Task: estimate the PW91 result for orthorhombic AlGaInN3 (space group Cmc2_1).
Answer: electron effective mass 0.18 mₑ

Task: estimate the PBE result for hexagonal In2SrP2 (space group P6_3/mmc).
Answer: electron effective mass 0.07 mₑ

Q: What does rev-vdW-DF2 give for BN (space group P-6m2) (-3% biaxial strain in the (0001) plane)?
A: The electron effective mass is 0.78 mₑ.

Q: What does PBE give for orthorhombic TiHfPbSrO6 (space group Pmm2) (-2.4% uniaxial strain along [100]) (remark: doubtful)?
A: The electron effective mass is 0.86 mₑ.

Q: What does PBE give for ScGa2AlN4 (space group P-42m) (-1% biaxial strain in the (001) plane)?
A: The electron effective mass is 0.29 mₑ.

Q: What does mBJ give for rhombohedral SnZn2SiO6 (space group R3) (+1.2% biaxial strain in the (0001) plane)?
A: The electron effective mass is 0.36 mₑ.

Task: estimate the GFN1-xTB (tight binding) result for zinc-blende silver bromide.
Answer: electron effective mass 0.67 mₑ
In experiments on AgBr (Fm-3m), the electron mass is 0.289 m_e (polaron mass, low temperature, cyclotron resonance).

Task: estimate the revPBE+D3(BJ) result for orthorhombic GaB3N3P (space group Pmm2).
Answer: electron effective mass 0.64 mₑ

Task: estimate the PBEsol result for trigonal lithium niobate (-1% uniaxial strain along [11-20]) (remark: doubtful).
Answer: electron effective mass 1.23 mₑ

Task: estimate the PBE+D3(BJ) result for WMo3S8 (space group Pmm2) (-1.2% biaxial strain in the (010) plane) (remark: doubtful).
Answer: electron effective mass 0.66 mₑ

Task: estimate the PBEsol result for monoclinic Li2NaF3 (space group P2/m) (+1% biaxial strain in the (010) plane).
Answer: electron effective mass 0.72 mₑ

Q: What does LDA give for monoclinic zinc metatitanate (space group C2/m)?
A: The electron effective mass is 1.44 mₑ.

Q: What does PBEsol give for monoclinic ordered Sn1.5Ge1.5N4 (space group Pm) (-2.25% biaxial strain in the (001) plane, other dimensions held)?
A: The electron effective mass is 0.18 mₑ.

Q: What does AM05 give for orthorhombic HfAl2SrO6 (space group Imm2)?
A: The electron effective mass is 1.12 mₑ.

Task: estimate the PBE+D3(BJ) result for monoclinic PtZrS4 (space group P2/m) (+3% uniaxial strain along [010]).
Answer: electron effective mass 0.46 mₑ

Task: estimate the r2SCAN+D3(BJ) result for orthorhombic SiSe2 (space group Ibam) (+0.5% biaxial strain in the (100) plane).
Answer: electron effective mass 0.68 mₑ

Task: estimate the rVV10 result for Ruddlesden-Popper Sr2ZrO4 (space group I4/mmm) (at 4 GPa) (remark: doubtful).
Answer: electron effective mass 0.52 mₑ

Q: What does PBEsol give for a 2D sheet of Ga5InTe6?
A: The electron effective mass is 0.36 mₑ.

Task: estimate the r2SCAN result for orthorhombic ordered Mg0.75Zn0.25Se (space group Cmmm).
Answer: electron effective mass 0.24 mₑ

Task: estimate the LDA result for monoclinic Mg3Al3InSc2O12 (space group Cm).
Answer: electron effective mass 0.42 mₑ

Q: What does PBEsol give for orthorhombic ZrHf2SiO8 (space group C222)?
A: The electron effective mass is 0.77 mₑ.

Task: estimate the PBEsol result for monoclinic Al4Ga2PAs5 (space group Cm).
Answer: electron effective mass 0.19 mₑ

Q: What does GLLB-SC give for rhombohedral SnZrGeSi3N8 (space group R3m) (-1.2% uniaxial strain along [0001])?
A: The electron effective mass is 0.24 mₑ.

Q: What does PBE give for HfSi4C5 (space group I-4)?
A: The electron effective mass is 1.42 mₑ.